{"compound": "BaSr3Zn", "space_group": "Pm-3m", "method": "DFT-r2SCAN", "reflectance dip wavelength [nm]": 430, "reflectance R(λ_dip) [%]": 45}
{"compound": "TiRh2Au", "space_group": "P4/mmm", "method": "DFT-r2SCAN", "reflectance dip wavelength [nm]": 420, "reflectance R(λ_dip) [%]": 66}
{"compound": "NbMoB", "space_group": "Cmcm", "method": "DFT-r2SCAN", "reflectance dip wavelength [nm]": 460, "reflectance R(λ_dip) [%]": 51}
{"compound": "YMo2Fe2", "space_group": "I4/mmm", "method": "DFT-r2SCAN", "reflectance dip wavelength [nm]": 670, "reflectance R(λ_dip) [%]": 53}
{"compound": "Sc₃Ru₂Ge₃", "space_group": "Cmcm", "method": "DFT-r2SCAN", "reflectance dip wavelength [nm]": 600, "reflectance R(λ_dip) [%]": 42}
{"compound": "ThB₂C", "space_group": "R3̄m", "method": "DFT-r2SCAN", "reflectance dip wavelength [nm]": 740, "reflectance R(λ_dip) [%]": 43}
{"compound": "FeCo4", "space_group": "C2/m", "method": "DFT-r2SCAN", "reflectance dip wavelength [nm]": 620, "reflectance R(λ_dip) [%]": 50}
{"compound": "SrMg₂Ir₂B", "space_group": "P4/mmm", "method": "DFT-r2SCAN", "reflectance dip wavelength [nm]": 570, "reflectance R(λ_dip) [%]": 30}
{"compound": "CsTl2Bi", "space_group": "Pmmn", "method": "r2SCAN+rVV10", "reflectance dip wavelength [nm]": 660, "reflectance R(λ_dip) [%]": 45}
{"compound": "Hf₂Rh₃In", "space_group": "P4/mmm", "method": "DFT-r2SCAN", "reflectance dip wavelength [nm]": 520, "reflectance R(λ_dip) [%]": 38}
{"compound": "TiPd5Cu2", "space_group": "I4/mmm", "method": "DFT-r2SCAN", "reflectance dip wavelength [nm]": 490, "reflectance R(λ_dip) [%]": 64}
{"compound": "PrMgRh", "space_group": "Pnma", "method": "DFT-r2SCAN", "reflectance dip wavelength [nm]": 700, "reflectance R(λ_dip) [%]": 52}
{"compound": "Ti₂ZnC", "space_group": "R3̄m", "method": "DFT-r2SCAN", "reflectance dip wavelength [nm]": 520, "reflectance R(λ_dip) [%]": 41}
{"compound": "Y₃Mg₃Rh₂Pt", "space_group": "P6̄2m", "method": "DFT-r2SCAN", "reflectance dip wavelength [nm]": 570, "reflectance R(λ_dip) [%]": 55}
{"compound": "Sc₆SiTe₃S₂", "space_group": "C2/m", "method": "DFT-r2SCAN", "reflectance dip wavelength [nm]": 440, "reflectance R(λ_dip) [%]": 30}
{"compound": "BaCu2In", "space_group": "P63/mmc", "method": "DFT-r2SCAN", "reflectance dip wavelength [nm]": 420, "reflectance R(λ_dip) [%]": 25}
{"compound": "Sc₂Ni₄Zn₅", "space_group": "Fmmm", "method": "DFT-r2SCAN", "reflectance dip wavelength [nm]": 620, "reflectance R(λ_dip) [%]": 51}
{"compound": "Y₂Ir₃Ge", "space_group": "P6₃/mmc", "method": "DFT-r2SCAN", "reflectance dip wavelength [nm]": 610, "reflectance R(λ_dip) [%]": 47}
{"compound": "BaPdSi₃", "space_group": "I4mm", "method": "DFT-r2SCAN", "reflectance dip wavelength [nm]": 560, "reflectance R(λ_dip) [%]": 44}
{"compound": "TiFeAl₅", "space_group": "P4/mmm", "method": "DFT-r2SCAN", "reflectance dip wavelength [nm]": 510, "reflectance R(λ_dip) [%]": 44}
{"compound": "NiSn₂", "space_group": "P1̄", "method": "DFT-r2SCAN", "reflectance dip wavelength [nm]": 490, "reflectance R(λ_dip) [%]": 57}
{"compound": "MgPd₂In₂", "space_group": "P3̄m1", "method": "DFT-r2SCAN", "reflectance dip wavelength [nm]": 620, "reflectance R(λ_dip) [%]": 37}
{"compound": "HfZr₂", "space_group": "Pnma", "method": "DFT-r2SCAN", "reflectance dip wavelength [nm]": 690, "reflectance R(λ_dip) [%]": 59}
{"compound": "HfPd₉Ag₂", "space_group": "P4/mmm", "method": "DFT-r2SCAN", "reflectance dip wavelength [nm]": 530, "reflectance R(λ_dip) [%]": 54}